At the r²SCAN+rVV10 with HSE06 band edges + a hydrogenic model with r²SCAN's band mass level, boron replacing sulfur ($\mathrm{B_{S}}$) in rhombohedral molybdenum disulfide (3a site, CN = 3 (Mo), d$_{avg}$ = 2.40 Å) shows a (0/1-) level relative to the valence band maximum of 0.08 eV and a (0/1-) level's depth below the conduction band minimum of 1.34 eV.
At the G0W0 from r²SCAN + r²SCAN relaxation energies level, interstitial Ti in HfO2 (Pca21) (remark: a lower state may be missing; less sure for a partly filled d or f shell; the host's gap may be too narrow; not converged with the cell's size; not checked against measurements) shows a (0/2-) level relative to the valence band maximum of 5.70 eV.